- N<sub>2</sub>O(ads) → N<sub>2</sub>(ads) + O(ads) on Mo(110) at a C<sub>6</sub>H<sub>6</sub> precoverage of 1.7 nm⁻², in-plane cell area 1.75 nm²: rev-vdW-DF2 (remark: this method missed its lab check on clean surfaces' barriers) E<sub>a</sub> of the reverse step, with the products adsorbed apart as the reference 3.23 eV, transition-state energy referenced to the vapor-phase reactant -2.98 eV